First-principles data

When Mg(aminopyrazine)(pyrazine)TiF6 is calculated with PBE-D4, the free diameter at the neck is 3.09 Å, the binding of CO2 is 42.9 kJ/mol, the binding of C2H2 is 48.6 kJ/mol and the binding of Xe is 34.5 kJ/mol.
We ran r2SCAN-D4 geometry with van der Waals radii on the SiF6-pillared Ni(pyrazine)2 framework and found that its free diameter at the neck is 3.25 Å.
When the SnF6-pillared Cd(pyrazine)2 framework is calculated with r2SCAN-D4 geometry with van der Waals radii, the free diameter at the neck is 4.22 Å.